At the DFT (r2SCAN) level, Na2Cd2SSe2 (space group C2/m, monoclinic) shows an electron effective mass of 0.21 m_e.

At the DFT (r2SCAN) level, Cr2Mn3Al (space group P4/mmm) shows a lowest optical phonon at the zone centre (negative if imaginary) of 120.7 cm⁻¹.